Calculated properties

scandium carbide Sc3C4 in P4/mnc, F interstitial (F(i)) by r2SCAN => M_tot(host cell + one F atom) − M_tot(host cell) 0.00 μ_B
Mo-Zn compound MoZn7 in Fm-3m, F interstitial (F(i)) by r2SCAN => M_tot(host cell + one F atom) − M_tot(host cell) 0.00 μ_B
dysprosium iron nitride Dy2FeN3 in Immm, F interstitial (F(i)) by PBEsol (remark: 4f moments left out) => M_tot(host cell + one F atom) − M_tot(host cell) 0.62 μ_B
MgRu2O6 in P42/mnm, interstitial F by r2SCAN => M_tot(host cell + one F atom) − M_tot(host cell) 0.99 μ_B
chromium diphosphide (CrP2) in C2/m, F interstitial (F(i)) by r2SCAN => M_tot(host cell + one F atom) − M_tot(host cell) 0.86 μ_B
Hf2TiC3 in P-3m1, interstitial F by r2SCAN => M_tot(host cell + one F atom) − M_tot(host cell) 0.00 μ_B
Ga2MoO6 in P42/mnm, interstitial F by r2SCAN => M_tot(host cell + one F atom) − M_tot(host cell) 0.93 μ_B
HfZr4C5 in I4/mmm, interstitial F by r2SCAN => M_tot(host cell + one F atom) − M_tot(host cell) 0.00 μ_B
eta-Ta2N3 in Pnma, interstitial F by r2SCAN => M_tot(host cell + one F atom) − M_tot(host cell) 0.00 μ_B